Relaxed structures from a DFT study of NH2 adsorbed on α-cristobalite SiO2(101) with 4.9 Cl per nm²

They can include metastable forms and reference structures, such as a clean host or a free molecule. Learned potentials proposed many of the starting structures, and made any amorphous part.

A slab (Cl8H10NO56Si32, net moment 1 μB), relaxed in r2SCAN+rVV10 with the first 40 atoms held:
107
Lattice="12.8567 0 0 -2.0524 12.6918 0 0 0 26" pbc="T T F"
H 7.08 2.814 5
H 3.353 5.987 5
H -0.375 9.16 5
H 8.755 12.333 5
H 1.73 0.184 5.474
H 10.859 3.357 5.474
H 7.132 6.53 5.474
H 3.405 9.703 5.474
O 5.86 1.102 6.332
O 2.133 4.275 6.332
O 11.262 7.448 6.332
O 7.535 10.621 6.332
Si 6.589 2.542 6.355
Si 2.862 5.715 6.355
Si -0.866 8.888 6.355
Si 8.264 12.061 6.355
Si 2.254 0.294 6.843
O 9.267 0.518 6.773
Si 11.383 3.467 6.843
O 5.539 3.691 6.773
Si 7.656 6.64 6.843
O 1.812 6.864 6.773
Si 3.929 9.813 6.843
O 10.941 10.037 6.773
O 0 2.816 6.898
O 9.129 5.989 6.898
O 5.402 9.162 6.898
O 1.675 12.335 6.898
Si 5.232 0.017 7.345
O 2.383 1.84 7.29
Si 1.505 3.19 7.345
O 11.512 5.013 7.29
Si 10.634 6.363 7.345
O 7.785 8.186 7.29
Si 6.907 9.536 7.345
O 4.058 11.358 7.29
O 7.806 2.577 7.414
O 4.078 5.75 7.414
O 0.351 8.923 7.414
O 9.48 12.096 7.414
Si 9.104 1.719 7.837
Si 5.377 4.893 7.84
Si 1.649 8.064 7.844
Si 10.777 11.236 7.843
O 10.407 2.674 7.865
O 6.679 5.847 7.866
O 2.951 9.022 7.865
O -0.776 12.194 7.864
O 5.28 0.659 8.83
O 1.542 3.823 8.833
O 10.62 6.968 8.844
O 6.954 10.176 8.827
O 8.914 1.099 9.312
O 5.18 4.291 9.323
O 1.467 7.459 9.329
O 10.591 10.629 9.323
Si 6.46 9.909 10.337
Si 4.817 0.418 10.354
O 0.352 2.152 10.439
Si 1.07 3.594 10.357
Si 10.162 6.861 10.395
O 5.68 8.495 10.354
O 2.067 11.66 10.422
O 9.42 5.433 10.609
O 7.353 3.809 10.749
O -0.065 10.154 10.719
O 11.086 0.629 10.757
Si 9.618 1.302 10.751
O 3.768 1.563 10.791
Si 5.878 4.463 10.771
O 0.03 4.75 10.779
O 3.611 6.941 10.803
Si 2.145 7.618 10.789
O 9.204 8.082 10.787
Si -1.555 10.779 10.765
O 5.438 11.096 10.759
O 9.774 2.873 11.087
O -1.416 12.349 11.15
O 6.03 6.022 11.168
O 2.317 9.177 11.182
Si 12.569 0.961 11.305
Si 8.818 4.148 11.348
O 11.49 6.9 11.325
Si 5.099 7.328 11.293
Si 1.399 10.493 11.3
O 6.082 0.507 11.359
O 2.341 3.67 11.352
O 7.667 9.941 11.387
O 8.683 0.554 11.835
Si 3.612 2.797 11.826
O 4.941 3.707 11.844
Si -0.142 5.985 11.811
Si 5.31 12.323 11.797
O 1.205 6.871 11.861
O 10.429 10.019 11.868
Si 9.004 9.225 12.005
Cl 5.063 7.943 13.228
Cl 1.274 11.065 13.242
Cl 12.456 1.488 13.262
Cl 8.658 4.399 13.354
Cl 8.87 7.761 13.563
N 8.67 10.249 13.605
Cl 3.314 2.118 13.704
Cl -0.491 5.286 13.676
Cl 5.048 11.627 13.688
H 7.736 10.37 13.991
H 9.395 10.455 14.286

A slab (Cl8H10NO56Si32, net moment 1 μB), relaxed in r2SCAN+rVV10 with the first 40 atoms held:
107
Lattice="12.8567 0 0 -2.0524 12.6918 0 0 0 26" pbc="T T F"
H 7.08 2.814 5
H 3.353 5.987 5
H -0.375 9.16 5
H 8.755 12.333 5
H 1.73 0.184 5.474
H 10.859 3.357 5.474
H 7.132 6.53 5.474
H 3.405 9.703 5.474
O 5.86 1.102 6.332
O 2.133 4.275 6.332
O 11.262 7.448 6.332
O 7.535 10.621 6.332
Si 6.589 2.542 6.355
Si 2.862 5.715 6.355
Si -0.866 8.888 6.355
Si 8.264 12.061 6.355
Si 2.254 0.294 6.843
O 9.267 0.518 6.773
Si 11.383 3.467 6.843
O 5.539 3.691 6.773
Si 7.656 6.64 6.843
O 1.812 6.864 6.773
Si 3.929 9.813 6.843
O 10.941 10.037 6.773
O 0 2.816 6.898
O 9.129 5.989 6.898
O 5.402 9.162 6.898
O 1.675 12.335 6.898
Si 5.232 0.017 7.345
O 2.383 1.84 7.29
Si 1.505 3.19 7.345
O 11.512 5.013 7.29
Si 10.634 6.363 7.345
O 7.785 8.186 7.29
Si 6.907 9.536 7.345
O 4.058 11.358 7.29
O 7.806 2.577 7.414
O 4.078 5.75 7.414
O 0.351 8.923 7.414
O 9.48 12.096 7.414
Si 9.103 1.718 7.843
Si 5.376 4.891 7.842
Si 1.649 8.064 7.841
Si 10.778 11.238 7.843
O 10.407 2.673 7.866
O 6.679 5.847 7.866
O 2.952 9.02 7.866
O -0.774 12.193 7.865
O 5.274 0.649 8.834
O 1.536 3.814 8.837
O 10.659 6.998 8.833
O 6.939 10.167 8.832
O 8.906 1.111 9.324
O 5.179 4.281 9.321
O 1.454 7.451 9.319
O 10.581 10.64 9.325
Si 10.181 6.704 10.347
Si 6.478 9.882 10.35
Si 4.807 0.366 10.351
O 0.383 2.052 10.375
Si 1.065 3.515 10.352
O 9.477 5.251 10.356
O 5.748 8.443 10.384
O 2.064 11.602 10.384
O -0.091 10.139 10.732
O 11.073 0.618 10.754
Si 9.595 1.257 10.779
O 3.748 1.493 10.809
O 7.335 3.77 10.768
Si 5.859 4.425 10.78
O 0.003 4.636 10.819
O 3.613 6.94 10.766
Si 2.132 7.586 10.779
O 9.113 7.809 10.828
Si -1.586 10.752 10.783
O 5.429 11.021 10.811
O 9.73 2.806 11.207
O 6.005 5.977 11.2
O 2.278 9.136 11.208
Si 12.548 0.939 11.319
Si 8.818 4.127 11.299
O 11.45 6.76 11.344
Si 5.092 7.298 11.306
O 7.748 9.946 11.337
Si 1.381 10.468 11.299
O -1.474 12.292 11.256
O 6.068 0.444 11.357
O 2.328 3.6 11.356
O 8.662 0.483 11.841
Si 3.599 2.732 11.837
O 4.925 3.646 11.835
Si -0.139 5.891 11.831
O 1.195 6.796 11.821
Si 9.006 9.073 11.842
O 10.392 9.883 11.806
Si 5.284 12.262 11.832
Cl 12.48 1.661 13.214
Cl 8.736 4.766 13.218
Cl 5.002 7.916 13.232
Cl 1.28 11.086 13.225
Cl 3.318 2.076 13.724
Cl -0.427 5.27 13.729
Cl 8.698 8.425 13.732
Cl 5 11.611 13.726
N 8.837 11.708 13.656
H 7.961 12.112 14.006
H 9.405 11.587 14.502

A slab (Cl8H10NO56Si32, net moment 1 μB), relaxed in r2SCAN+rVV10 with the first 40 atoms held:
107
Lattice="12.8567 0 0 -2.0524 12.6918 0 0 0 26" pbc="T T F"
H 7.08 2.814 5
H 3.353 5.987 5
H -0.375 9.16 5
H 8.755 12.333 5
H 1.73 0.184 5.474
H 10.859 3.357 5.474
H 7.132 6.53 5.474
H 3.405 9.703 5.474
O 5.86 1.102 6.332
O 2.133 4.275 6.332
O 11.262 7.448 6.332
O 7.535 10.621 6.332
Si 6.589 2.542 6.355
Si 2.862 5.715 6.355
Si -0.866 8.888 6.355
Si 8.264 12.061 6.355
Si 2.254 0.294 6.843
O 9.267 0.518 6.773
Si 11.383 3.467 6.843
O 5.539 3.691 6.773
Si 7.656 6.64 6.843
O 1.812 6.864 6.773
Si 3.929 9.813 6.843
O 10.941 10.037 6.773
O 0 2.816 6.898
O 9.129 5.989 6.898
O 5.402 9.162 6.898
O 1.675 12.335 6.898
Si 5.232 0.017 7.345
O 2.383 1.84 7.29
Si 1.505 3.19 7.345
O 11.512 5.013 7.29
Si 10.634 6.363 7.345
O 7.785 8.186 7.29
Si 6.907 9.536 7.345
O 4.058 11.358 7.29
O 7.806 2.577 7.414
O 4.078 5.75 7.414
O 0.351 8.923 7.414
O 9.48 12.096 7.414
Si 9.104 1.718 7.842
Si 5.376 4.892 7.843
Si 1.649 8.064 7.843
Si 10.778 11.237 7.842
O 10.407 2.675 7.866
O 6.68 5.847 7.865
O 2.952 9.02 7.865
O -0.775 12.193 7.866
O 5.258 0.652 8.834
O 1.536 3.821 8.832
O 10.675 6.995 8.834
O 6.938 10.16 8.838
O 8.909 1.106 9.32
O 5.179 4.294 9.326
O 1.451 7.458 9.324
O 10.582 10.628 9.322
Si 4.779 0.363 10.348
O 0.343 2.102 10.388
Si 1.074 3.54 10.351
O 9.515 5.262 10.389
Si 10.208 6.717 10.352
O 5.781 8.405 10.381
Si 6.467 9.866 10.353
O 2.02 11.603 10.363
O 7.362 3.795 10.734
O 11.066 0.596 10.771
Si 9.586 1.244 10.78
O 3.713 1.473 10.825
Si 5.868 4.409 10.784
O 0.028 4.681 10.81
O 3.617 6.965 10.756
Si 2.139 7.606 10.78
O 9.15 7.845 10.808
O -0.12 10.118 10.771
Si -1.596 10.774 10.781
O 5.406 10.99 10.817
O 9.732 2.794 11.207
O 2.276 9.156 11.205
O -1.45 12.327 11.199
O 6.047 0.42 11.346
Si 12.546 0.956 11.309
O 2.344 3.603 11.339
Si 8.834 4.125 11.301
O 5.982 5.951 11.253
Si 5.092 7.288 11.32
Si 1.362 10.476 11.302
O 11.469 6.795 11.357
O 7.73 9.951 11.357
O 8.648 0.457 11.824
Si 3.603 2.734 11.843
O 4.988 3.548 11.811
Si -0.118 5.921 11.833
O 1.206 6.836 11.843
Si 9.001 9.083 11.838
O 10.326 9.998 11.837
Si 5.263 12.243 11.832
Cl 12.457 1.569 13.236
Cl 8.73 4.739 13.228
Cl 5.021 7.999 13.219
Cl 1.28 11.107 13.223
Cl 3.298 2.078 13.73
Cl -0.403 5.27 13.726
N 3.42 5.362 13.672
Cl 8.719 8.427 13.724
Cl 4.977 11.617 13.728
H 2.564 5.804 14.026
H 3.999 5.245 14.511

A slab (Cl8H10NO56Si32, net moment 1 μB), relaxed in r2SCAN+rVV10 with the first 40 atoms held:
107
Lattice="12.8567 0 0 -2.0524 12.6918 0 0 0 26" pbc="T T F"
H 7.08 2.814 5
H 3.353 5.987 5
H -0.375 9.16 5
H 8.755 12.333 5
H 1.73 0.184 5.474
H 10.859 3.357 5.474
H 7.132 6.53 5.474
H 3.405 9.703 5.474
O 5.86 1.102 6.332
O 2.133 4.275 6.332
O 11.262 7.448 6.332
O 7.535 10.621 6.332
Si 6.589 2.542 6.355
Si 2.862 5.715 6.355
Si -0.866 8.888 6.355
Si 8.264 12.061 6.355
Si 2.254 0.294 6.843
O 9.267 0.518 6.773
Si 11.383 3.467 6.843
O 5.539 3.691 6.773
Si 7.656 6.64 6.843
O 1.812 6.864 6.773
Si 3.929 9.813 6.843
O 10.941 10.037 6.773
O 0 2.816 6.898
O 9.129 5.989 6.898
O 5.402 9.162 6.898
O 1.675 12.335 6.898
Si 5.232 0.017 7.345
O 2.383 1.84 7.29
Si 1.505 3.19 7.345
O 11.512 5.013 7.29
Si 10.634 6.363 7.345
O 7.785 8.186 7.29
Si 6.907 9.536 7.345
O 4.058 11.358 7.29
O 7.806 2.577 7.414
O 4.078 5.75 7.414
O 0.351 8.923 7.414
O 9.48 12.096 7.414
Si 9.104 1.718 7.843
Si 5.377 4.893 7.84
Si 1.651 8.068 7.84
Si 10.777 11.24 7.839
O 10.406 2.676 7.866
O 6.68 5.849 7.866
O 2.958 9.015 7.862
O -0.778 12.196 7.865
O 1.544 3.835 8.826
O 10.682 6.999 8.831
O 6.958 10.164 8.834
O 5.229 0.597 8.858
O 8.91 1.117 9.326
O 5.196 4.284 9.321
O 1.474 7.461 9.325
O 10.559 10.65 9.325
Si 1.099 3.55 10.348
Si 4.782 0.28 10.388
O 0.358 2.12 10.381
O 9.551 5.29 10.434
Si 10.253 6.738 10.36
O 5.857 8.434 10.439
Si 6.528 9.898 10.364
O 2.066 11.522 10.484
O 7.391 3.791 10.731
O 3.687 6.947 10.701
O -0.073 10.229 10.675
Si -1.556 10.817 10.749
O 11.076 0.617 10.758
Si 9.598 1.266 10.78
Si 5.899 4.41 10.769
O 0.06 4.689 10.829
Si 2.217 7.618 10.751
O 9.203 7.869 10.827
O 5.469 11.017 10.827
O 3.745 1.436 10.871
O 9.763 2.816 11.201
O 6.045 5.955 11.218
O 2.396 9.157 11.18
O -1.454 12.358 11.214
Si 12.548 0.986 11.306
O 2.383 3.608 11.32
Si 8.855 4.138 11.315
O 11.546 6.841 11.329
Si 5.145 7.284 11.306
O 7.818 10.007 11.336
O 6.083 0.428 11.351
Si 1.349 10.384 11.474
O 8.673 0.494 11.845
Si 3.633 2.722 11.835
O 4.984 3.602 11.815
Si -0.056 5.951 11.823
O 1.302 6.82 11.825
Si 9.069 9.124 11.834
O 10.425 10.001 11.847
Si 5.298 12.263 11.842
N 0.569 9.313 12.938
Cl 12.45 1.62 13.227
Cl 8.726 4.726 13.248
Cl 4.982 7.866 13.243
Cl 1.476 11.603 13.227
H -0.39 9.431 13.261
H 1.136 8.843 13.639
Cl -0.375 5.367 13.732
Cl 8.765 8.486 13.728
Cl 5.048 11.602 13.735
Cl 3.307 2.233 13.769

A slab (Cl8H10NO56Si32, net moment 1 μB), relaxed in r2SCAN+rVV10 with the first 40 atoms held:
107
Lattice="12.8567 0 0 -2.0524 12.6918 0 0 0 26" pbc="T T F"
H 7.08 2.814 5
H 3.353 5.987 5
H -0.375 9.16 5
H 8.755 12.333 5
H 1.73 0.184 5.474
H 10.859 3.357 5.474
H 7.132 6.53 5.474
H 3.405 9.703 5.474
O 5.86 1.102 6.332
O 2.133 4.275 6.332
O 11.262 7.448 6.332
O 7.535 10.621 6.332
Si 6.589 2.542 6.355
Si 2.862 5.715 6.355
Si -0.866 8.888 6.355
Si 8.264 12.061 6.355
Si 2.254 0.294 6.843
O 9.267 0.518 6.773
Si 11.383 3.467 6.843
O 5.539 3.691 6.773
Si 7.656 6.64 6.843
O 1.812 6.864 6.773
Si 3.929 9.813 6.843
O 10.941 10.037 6.773
O 0 2.816 6.898
O 9.129 5.989 6.898
O 5.402 9.162 6.898
O 1.675 12.335 6.898
Si 5.232 0.017 7.345
O 2.383 1.84 7.29
Si 1.505 3.19 7.345
O 11.512 5.013 7.29
Si 10.634 6.363 7.345
O 7.785 8.186 7.29
Si 6.907 9.536 7.345
O 4.058 11.358 7.29
O 7.806 2.577 7.414
O 4.078 5.75 7.414
O 0.351 8.923 7.414
O 9.48 12.096 7.414
Si 9.103 1.718 7.843
Si 5.376 4.891 7.842
Si 1.649 8.065 7.844
Si 10.779 11.239 7.843
O 10.407 2.673 7.867
O 6.68 5.847 7.866
O 2.954 9.019 7.864
O -0.774 12.194 7.865
O 5.279 0.658 8.827
O 1.528 3.811 8.841
O 10.66 6.986 8.837
O 6.939 10.16 8.838
O 8.905 1.106 9.323
O 5.176 4.28 9.321
O 1.45 7.473 9.328
O 10.578 10.649 9.328
Si 4.768 0.337 10.32
O 2.018 11.577 10.306
O 0.309 2.086 10.371
Si 1.033 3.53 10.352
O 9.466 5.266 10.396
Si 10.186 6.712 10.355
O 5.755 8.419 10.376
Si 6.458 9.87 10.35
O 11.039 0.587 10.805
Si 9.564 1.248 10.791
O 3.701 1.462 10.773
O 7.325 3.768 10.781
Si 5.843 4.411 10.786
O -0.014 4.661 10.819
O 3.607 6.953 10.764
Si 2.125 7.597 10.793
O 9.133 7.849 10.803
O -0.127 10.16 10.777
Si -1.612 10.782 10.795
O 5.393 11.001 10.798
O 9.71 2.798 11.214
O 5.977 5.957 11.228
O 2.267 9.145 11.237
O -1.464 12.333 11.242
Si 12.521 0.959 11.325
Si 8.806 4.127 11.322
Si 5.084 7.293 11.312
Si 1.363 10.473 11.297
O 6.006 0.408 11.356
O 2.294 3.57 11.365
O 11.451 6.784 11.352
O 7.702 9.944 11.372
O 8.61 0.469 11.832
Si 3.572 2.697 11.807
O 4.9 3.605 11.817
Si -0.144 5.91 11.848
O 1.211 6.773 11.822
Si 8.983 9.079 11.845
O 10.292 10.011 11.828
Si 5.238 12.242 11.819
N 1.367 11.071 12.913
Cl 12.452 1.609 13.239
Cl 8.716 4.739 13.245
Cl 4.998 7.929 13.23
H 0.762 11.818 13.225
H 2.153 10.931 13.533
Cl 3.31 1.982 13.686
Cl -0.441 5.265 13.732
Cl 8.71 8.416 13.725
Cl 4.925 11.583 13.71
Cl 0.076 9.251 13.969

A slab (Cl8H10NO56Si32, net moment 1 μB), relaxed in r2SCAN+rVV10 with the first 40 atoms held:
107
Lattice="12.8567 0 0 -2.0524 12.6918 0 0 0 26" pbc="T T F"
H 7.08 2.814 5
H 3.353 5.987 5
H -0.375 9.16 5
H 8.755 12.333 5
H 1.73 0.184 5.474
H 10.859 3.357 5.474
H 7.132 6.53 5.474
H 3.405 9.703 5.474
O 5.86 1.102 6.332
O 2.133 4.275 6.332
O 11.262 7.448 6.332
O 7.535 10.621 6.332
Si 6.589 2.542 6.355
Si 2.862 5.715 6.355
Si -0.866 8.888 6.355
Si 8.264 12.061 6.355
Si 2.254 0.294 6.843
O 9.267 0.518 6.773
Si 11.383 3.467 6.843
O 5.539 3.691 6.773
Si 7.656 6.64 6.843
O 1.812 6.864 6.773
Si 3.929 9.813 6.843
O 10.941 10.037 6.773
O 0 2.816 6.898
O 9.129 5.989 6.898
O 5.402 9.162 6.898
O 1.675 12.335 6.898
Si 5.232 0.017 7.345
O 2.383 1.84 7.29
Si 1.505 3.19 7.345
O 11.512 5.013 7.29
Si 10.634 6.363 7.345
O 7.785 8.186 7.29
Si 6.907 9.536 7.345
O 4.058 11.358 7.29
O 7.806 2.577 7.414
O 4.078 5.75 7.414
O 0.351 8.923 7.414
O 9.48 12.096 7.414
Si 9.103 1.718 7.843
Si 5.376 4.891 7.841
Si 1.649 8.066 7.844
Si 10.778 11.237 7.843
O 10.407 2.674 7.866
O 6.679 5.847 7.866
O 2.954 9.019 7.865
O -0.775 12.193 7.865
O 5.264 0.652 8.833
O 1.539 3.818 8.834
O 10.666 6.989 8.836
O 6.942 10.162 8.836
O 8.904 1.111 9.322
O 5.176 4.283 9.32
O 1.45 7.474 9.33
O 10.582 10.627 9.322
Si 4.774 0.362 10.343
Si 1.045 3.544 10.344
O 2.019 11.6 10.346
O 0.32 2.103 10.376
O 9.457 5.285 10.396
Si 10.184 6.725 10.353
O 5.745 8.45 10.397
Si 6.462 9.896 10.352
O 11.047 0.604 10.786
Si 9.573 1.263 10.786
O 3.719 1.494 10.804
O 7.326 3.779 10.778
Si 5.847 4.427 10.782
O -0.008 4.684 10.78
O 3.601 6.969 10.781
Si 2.118 7.609 10.796
O 9.14 7.873 10.794
O -0.127 10.129 10.784
Si -1.604 10.782 10.785
O 5.409 11.036 10.792
O 9.722 2.817 11.196
O 5.988 5.98 11.202
O 2.249 9.155 11.25
O -1.459 12.337 11.189
Si 12.533 0.961 11.31
Si 8.806 4.136 11.316
Si 5.085 7.306 11.315
Si 1.353 10.493 11.314
O 6.026 0.432 11.361
O 2.301 3.605 11.357
O 11.444 6.792 11.36
O 7.716 9.97 11.364
O 8.625 0.497 11.837
Si 3.575 2.735 11.832
O 4.903 3.647 11.826
Si -0.148 5.908 11.83
O 1.196 6.793 11.831
Si 8.99 9.099 11.84
O 10.311 10.017 11.841
Si 5.254 12.264 11.833
Cl 12.462 1.571 13.236
Cl 8.717 4.74 13.244
Cl 5.009 7.908 13.249
Cl 1.288 11.218 13.197
Cl 3.295 2.103 13.725
Cl -0.444 5.203 13.695
Cl 8.703 8.425 13.716
Cl 4.982 11.591 13.714
H 2.197 8.546 14.354
N 1.286 8.092 14.487
H 1.539 7.152 14.813
